Task: estimate the LAK on r2SCAN geometries result for SiGe:Bi (F-43m, N_Bi = 7.3×10²⁰ cm⁻³, 3.12% of Si sites) (neutral dopants arranged periodically in an ordered alloy, fixed undoped r2SCAN cell, without spin-orbit interaction) (remark: the same calculation in HSE06 missed its lab check; the band is ill-defined at some k-points; the mass is rough, as the band is strongly mixed).
Answer: optical effective mass of the electrons 0.404 m_e and unscreened plasma energy 1.58 eV

Task: estimate the TASK on r2SCAN geometries result for bulk GaAs (F-43m) in which Se substitutes for 6.25% of the As (N_Se = 1.4×10²¹ cm⁻³) (neutral dopants arranged periodically, fixed undoped r2SCAN cell, without spin-orbit interaction) (remark: the same calculation in HSE06 missed its lab check; the sampled k-points may miss some valleys).
Answer: optical effective mass of the electrons 0.245 m_e and unscreened plasma energy 2.78 eV